Calculated properties

Compound  Symmetry  Case  Method  Remark  Result
Fe8N  -  (101) film, about 8 Å thick  PBEsol+DMFT  -  largest lasting moment of a d shell in the paramagnet 2.647 μB; largest instantaneous moment of a d shell 2.831 μB
tetragonal AgAs2Ce  No. 129  neutral antisite silver on the cerium sublattice, 32-atom cell  GGA-PBEsol  doubtful  density of states within about 0.4 eV of the Fermi level 2.018 states/eV per atom
trigonal Co3Fe2Ge  No. 164  (10-10) slab, 13.8 Å film  HSE  -  calculated band gap 0.0 eV
β-AgGaO2  -  (0 1 0) slab, 7.1 Å film  GGA-PBEsol  -  electron affinity 5.7 eV
trigonal HgMgSe3Zn  No. 156  neutral fluorine at an interstitial site, 24-atom cell, from the pure elements  GGA-PBEsol  -  defect formation energy -2.7 eV
cubic CaF6Mn  No. 225  iron incorporated on the manganese sublattice, 1 in 4  r²SCAN  -  substitution energy 2.9 eV
Zr3RuRh2  P4/mmm  neutral Rh-on-Ru antisite, 24-atom cell  HLE17  -  density of states within about 0.4 eV of the Fermi level 0.927 states/eV per atom
YMgZn11  P1  close pair  r²SCAN+rVV10  -  density of states within about 0.4 eV of the Fermi level 0.223 states/eV per atom
monoclinic InNi6Sc8Sn  No. 10  -  MACE-MPA-0 (machine-learned potential)  -  energy of formation -0.5 eV per atom
tetragonal NbRu4Ta3  No. 139  -  optB88-vdW  -  calculated band gap 0.0 eV
Ba2PtAuAl4  Amm2  (010) surface, 4.3 Å film  HSE  -  work function 2.0 eV
tetragonal CuMgPd2  No. 139  gold incorporated on the palladium sublattice (site 1 of 2), 1 in 16  r²SCAN  -  density of states within about 0.4 eV of the Fermi level 0.244 states/eV per atom